Si(100)-(2×1), with one H on each dimer atom, band of the O-C stretch of CH3 bonded to O (mixed with the C-C stretch of CH2 bonded to C and Si; 3 modes per cell) at the reacting site after the step Si-H* + Si(nPr)(OMe)3 → Si-Si(nPr)(OMe)2* + MeOH, 1.2 nm² cell by r2SCAN+rVV10 (remark: the product may have lower forms) -> harmonic wave number of the lowest-energy mode in the band 1077 1/cm, highest harmonic frequency in the band 1104 1/cm, ω$_{harm}$ for an E-field along the surface normal 1078 1/cm, harmonic wavenumber for an electric field parallel to the surface 1087 1/cm
β-Si3N4(0001) with 6.0 NH2 and 6.0 NH per nm², band of the rock of NH2 bonded to Si (the lower in wavenumber of 2 such; 2 modes per cell) at the reacting site after the step Ru(dmbd)(CO)3 → Ru(dmbd)(CO)2* + CO (dmbd = 2,3-dimethylbutadiene), 1.5 nm² cell by r2SCAN+rVV10 (remark: such values missed their lab check in r2SCAN+rVV10; the product may have lower forms) -> harmonic wave number of the lowest-energy mode in the band 837 1/cm, highest harmonic frequency in the band 857 1/cm